{"formula": "tetragonal SrMgCuSi2", "sg": "I-4m2", "xc": "r2SCAN+D3(BJ)-ATM", "DOS within ~0.2 eV of E_F [states/eV per atom]": 0.222}
{"formula": "Au7Co", "sg": "Fm-3m", "xc": "DFT-HSE06", "remark": "not the ground state", "calculated energy band gap [eV]": 0.00}